First-principles data

We ran DFT-HSE06 on Zn<sub>2</sub>SnSiP<sub>4</sub> (space group I-4, no. 82) and found that its calculated least direct gap is 2.17 eV. When AsTeSe<sub>2</sub> (space group P1, no. 1) is calculated with r²SCAN+rVV10, the calculated least direct gap is 1.25 eV. When FeSnF<sub>6</sub> (space group P-1, no. 2) is calculated with r²SCAN+U, the calculated least direct gap is 1.88 eV and the calculated band gap with spin-orbit coupling is 1.88 eV. We ran DFT-HSE06 on Bi2WO6 (space group Aea2) and found that its calculated least direct gap is 3.09 eV. We ran DFT-HSE06 on ZnAlAsS (space group Pmn2<sub>1</sub>, no. 31) and found that its calculated least direct gap is 2.59 eV and its calculated band gap with spin-orbit coupling is 2.54 eV. When K<sub>3</sub>InSb<sub>2</sub> (space group Ibam, no. 72) is calculated with r²SCAN+rVV10, the calculated least direct gap is 1.22 eV. We ran DFT-HSE06 on Be2Ge2As3P (space group C2) and found that its calculated least direct gap is 1.71 eV. When Cu<sub>2</sub>Hg<sub>3</sub>S<sub>4</sub> (space group P2<sub>1</sub>/c, no. 14) is calculated with DFT-HSE06, the calculated least direct gap is 1.43 eV and the calculated band gap with spin-orbit coupling is 1.40 eV. When stannite CuZn<sub>2</sub>InSe<sub>4</sub> is calculated with DFT-HSE06, the calculated least direct gap is 1.47 eV. When NiZrO<sub>3</sub> (space group R-3, no. 148) is calculated with r²SCAN+U, the calculated least direct gap is 3.97 eV and the calculated band gap with spin-orbit coupling is 3.96 eV. When C6O2F4 (space group P21/c) is calculated with r²SCAN+rVV10, the calculated least direct gap is 1.81 eV. When YSBr (space group Pmmn) is calculated with DFT-HSE06, the calculated least direct gap is 3.88 eV.